Formula, Space group, Case, Functional, Result, lab value
tetragonal MgSe, "P4_2/mnm, #136", -, PBEsol, lowest optical phonon at the zone centre (negative if imaginary) 22.38 cm⁻¹; mean electronic relative permittivity 4.522; long-wavelength refractive index (mean over directions) 2.127; birefringence (extraordinary less ordinary index) -0.005, "MgSe (halite type, Fm-3m): refractive index 2.48 (at 589 nm); MgSe (rock salt, Fm-3m): electronic permittivity 5.9"
trigonal MgZnS2, "P3m1, #156", +1% uniaxial strain along [1-100], PBEsol, lowest optical phonon at the zone centre (negative if imaginary) 73.43 cm⁻¹; mean lattice thermal conductivity at 300 K 14.85 W/(m K); lattice thermal conductivity across the c axis at 300 K 16.14 W/(m K); lattice thermal conductivity along the c axis at 300 K 12.28 W/(m K); mean lattice thermal conductivity at 300 K with a single isotope of each element 15.44 W/(m K), -